DFT (r2SCAN) predicts that Ba2SrWO6 in C2/m has a static k value of 24.8. DFT (r2SCAN) gives Al₄InP₃Se₃ in Pmm2 a static k value of 9.2. DFT (r2SCAN) gives CdSbS₂Br in C2/m a static k value of 34.6. DFT (r2SCAN) predicts that rubidium silver thorium oxide (Rb₂Ag₂ThO₄) in C2/m has a static k value of 10.0. DFT-PBEsol gives ZnCd2Al2S6 in P1 a static k value of 8.7. DFT (r2SCAN) predicts that BNbO₄ in F4̄3m ((001) in-plane biaxial strain of +2%) has a static k value of 5.6. DFT (r2SCAN) predicts that cesium lithium iodide (CsLiI₂) in P4/nmm (-1.5% [001] uniaxial strain) has a static k value of 7.8. DFT (r2SCAN) gives HfSiS4 in I41/amd a static k value of 13.8. DFT-PBEsol gives hexagonal beta-CuCNS (+3.6% [0001]/[11̄00] shear strain) a static k value of 5.7. DFT-PBEsol gives strontium gallium oxide (SrGa₄O₇) in C2/c (+1.5% axial strain along [010] at fixed cross-section) a static k value of 11.2. DFT-PBEsol predicts that yttrium scandium gallium nitride (YScGaN₃) in P3m1 has a static k value of 50.9. DFT-PBEsol gives K₂AgPO₄ in I4̄2m a static k value of 6.9.